## t-ZrO$_{2}$:Ge (P42/nmc, Ge/total cations = 12.5%, dopants grouped on neighboring cation sites), no external stress, supercell composition Zr$_{28}$Ge$_{4}$O$_{64}$
r2SCAN results
remark: not checked against measurements
⟨ε$_{∞}$⟩: 4.96

## low-density amorphous InGaZnO$_{4}$ (5.24 g/cm³), O atom (bonded to 1 In and 2 Ga; 3.78 Å from the defect) at interstitial H (charge +1; as a hydroxyl; nearest metals Ga at 2.3 Å, Zn at 2.6 Å, Zn at 2.8 Å, Ga at 3.3 Å and In at 3.5 Å)
LAK on r²SCAN geometries results
remark: such values missed their lab check; a learned potential made the glass
NQCC C_Q for ¹⁷O: 4.85 MHz

## isolated He⁰–Fe⁰ atom pair, lowest state identified, spin-unrestricted SCF
scalar-relativistic r²SCAN results
total spin squared ⟨S²⟩ at an interatomic distance of 0.6 Å: 2.01
total spin squared ⟨S²⟩ at an interatomic distance of 0.7 Å: 1.00
total spin squared ⟨S²⟩ at an interatomic distance of 0.8 Å: 2.02
total spin squared ⟨S²⟩ at an interatomic distance of 0.9 Å: 2.06
total spin squared ⟨S²⟩ at an interatomic distance of 1 Å: 2.16
total spin squared ⟨S²⟩ at an interatomic distance of 1.1 Å: 2.33

## the gas-phase dissociation InEt2 → InEt + C2H5
B2GP-PLYP-D3(BJ)//ωB97X-D3(BJ) results
remark: not checked against measurements
0 K bond dissociation energy: 0.84 eV

## corundum (aluminum(III) oxide), N$_{\mathrm{i}}$, charge +2, spin 1/2, about C1 symmetry, nucleus: Al with 6 O at 1.84 to 2.03 Å, 2.6 Å from the atom with the most spin
r²SCAN on HSE06 geometries results
remark: a lower, rearranged state exists; the isotropic part lacks core polarization
a$_{iso}$(²⁷Al): 19.0 MHz
²⁷Al anisotropic hyperfine constant b (A∥ = a + 2b): 1.79 MHz

## a 6-atom Cu cluster on Si(100)-(2×1), with one H on each dimer atom, lowest form found, unreacted with the surface
r²SCAN+rVV10 results
remark: this method missed its lab check; rests on an intact structure that is metastable against reacting with the surface; the flat form isn't level
E/atom above the bulk metal: 1.25 eV
binding energy per atom relative to free atoms (positive = bound): 2.88 eV
fragmentation energy into adsorbed clusters of 4 and 2 atoms: 1.07 eV
fragmentation energy into adsorbed clusters of 3 and 3 atoms: 1.40 eV

## non-crystalline SiO$_{2}$ with 4.1 surface OH groups per square nanometer, tris(acetylacetonato)ruthenium adsorbed on a full inhibitor layer of bis(dimethylamino)dimethylsilane (bound by SiMe2(NMe2)2 + H* → SiC4H12N* + C2H7N; 2.1 per nm²), less one molecule per cell,, lateral cell area: 1.45 nm²
transition-state theory on optB88-vdW//r²SCAN+rVV10 results
remark: not checked against measurements; one patch of a glass that a learned potential made; the reference layer relaxed to a lower form; the slab has a lower form; with estimated vibrations
Arrhenius activation energy for molecular desorption (250 °C): 1.59 eV
log10 of the first-order rate constant for molecular desorption in s⁻¹ at 150 °C: 0.3
log10 of the first-order rate constant for molecular desorption in s⁻¹ at 250 °C: 3.9
log10 of the first-order rate constant for molecular desorption in s⁻¹ at 350 °C: 6.4

## Hf$_{0.5}$Zr$_{0.5}$O$_{2}$:(La,Ta) in the polar Pca2₁ phase, on 3.12% and 3.12% of cation sites respectively, σ = 0, single SQS configuration, Hf$_{15}$Zr$_{15}$LaTaO$_{64}$
r²SCAN+rVV10 results
effective coordination number of tantalum: 6.5
mean bond distance of Ta to its bonded neighbours: 2.047 angstrom
effective coordination number of oxygen: 3.4
mean bond distance of O to its bonded neighbours: 2.137 angstrom

## F_Se in free-standing monolayer GaSe
rev-vdW-DF2 results
remark: such values missed their lab check
transition level ε(+1/0) measured from the VBM: 1.06 eV
transition level ε(+1/0) measured down from the CBM: 0.80 eV
Fermi-level position of the +1/0 charge-state transition, with the vacuum level as zero: -4.96 eV
transition level ε(0/-1) measured from the VBM: 1.42 eV
transition level ε(0/-1) measured down from the CBM: 0.44 eV
Fermi-level position of the 0/-1 charge-state transition, with the vacuum level as zero: -4.60 eV

## nonpolar orthorhombic Pbcn polymorph of HfO$_{2}$ at an Nd cation fraction of 6.25% and a compensating O-vacancy site fraction of 1.56%, σ = 0, single SQS configuration, Hf$_{30}$Nd$_{2}$O$_{63}$
HSE06 on r²SCAN+rVV10 geometries results
remark: not checked against measurements
energy relative to the polar o-phase (Pca2_1): 23.2 meV per formula unit

## amorphous Ga-Zn oxide (Ga:Zn = 5:1), Ga atom (neighbours O at 1.86, 1.88 and 1.88 Å; H at 1.71 Å; nearest metal Ga at 2.74 Å; 1.57 Å from the defect) at an O vacancy holding one H (charge 0; as H on metal; the missing O was bonded to 3 Ga; nearest metals Ga at 1.6 Å, Ga at 1.8 Å, Ga at 2.0 Å, Ga at 3.5 Å and Ga at 3.5 Å)
r2SCAN results
remark: not checked against measurements; a learned potential made the glass; the structure isn't a minimum in HSE06; this method's Ga and In couplings were 30 to 70% too small in two measured radicals; the isotropic part lacks core polarization; this form is never the stable one in HSE06
isotropic average Tr(A)/3 of the ⁶⁹Ga hyperfine tensor: 329 MHz
smallest-magnitude principal value of the ⁶⁹Ga hyperfine tensor: 293 MHz
⁶⁹Ga HFC tensor principal value of intermediate magnitude: 295 MHz
largest-magnitude principal value of the ⁶⁹Ga hyperfine tensor: 400 MHz

## Al-doped polar orthorhombic HfO$_{2}$ (Pca2₁) with Al on 6.25% of cation sites and charge-compensating vacancies on 1.56% of O sites, on a (111) polar-phase template at 0% epitaxial strain, in its own energetically favored orientation, one Hf$_{30}$Al$_{2}$O$_{63}$ quasirandom configuration
r2SCAN results
remark: not checked against measurements
shortest pseudocubic lattice parameter: 5.009 angstrom
pseudocubic lattice parameter b$_{pc}$, with a$_{pc}$ ≤ b$_{pc}$ ≤ c$_{pc}$: 5.038 angstrom
longest pseudocubic lattice constant: 5.250 angstrom